Computed values

formula	space group	case	functional	mean distance to the nearest neighbour [Å]	distance between the film's outermost nuclei [Å]	shortest distance between two atoms [Å]
L12 Ag₃Mg	-	(111) slab, 9.4 Å film	DFT-PBEsol	2.851	7.233	2.835
ZnNiNb₃	I4mm	(110) slab, 9.3 Å film	DFT-PBE	2.626	7.346	2.514
L12 Fe₃Pt	Pm3̄m	(111) slab, 4.3 Å film	DFT-PBE	2.601	2.156	2.588
B1 hafnium nitride	-	(001) slab, 4.5 Å film	DFT-PBEsol	2.212	2.321	2.212
WGeSi	Fmm2	(010) slab, 14.0 Å film	DFT-PBE	2.577	12.24	2.520
IrCoSi2	P21	(001) surface, 4.6 Å film	DFT-PBE	2.330	2.865	2.282
zinc-blende gallium arsenide	-	(110) slab, 4.1 Å film	DFT-PBE	2.438	2.543	2.438
rutile iridium oxide	-	(100) slab, 6.7 Å film	DFT-PBEsol	1.941	6.473	1.937